{"compound": "MnCo2Pd9", "space_group": "P4/mmm", "method": "HSE03", "average volume per atom [Å^3/atom]": 14.8}
{"compound": "Al₅Cd", "space_group": "Pmma, No. 51", "method": "r²SCAN+SOC", "average volume per atom [Å^3/atom]": 17.4}
{"compound": "Fe₂Co₃Pt₂Ni", "space_group": "Amm2, No. 38", "method": "EAM (force field)", "remark": "doubtful: it relaxed to a cell whose proportions differ from the given one's by over 8%", "average volume per atom [Å^3/atom]": 11.6}
{"compound": "HfTiNbSn", "space_group": "P4mm", "system": "-0.8% biaxial strain in the (001) plane", "method": "HSE06", "average volume per atom [Å^3/atom]": 19.3}